Simulation summary

At the SevenNet-0 (machine-learned potential) level, rhombohedral In₂TeS in R3̄m (1.5 GPa) shows a cell volume per atom of 27 Å³/atom. At the PET-MAD-S 1.6+D3(BJ) (machine-learned potential) level, trigonal In₇GaTeSe₇ in P3m1 (sheared by +5.4% between the [112̄0] and [0001] axes) shows an elastic strain energy of 2.187 meV atom⁻¹ and a stress in shear of 0.426 GPa.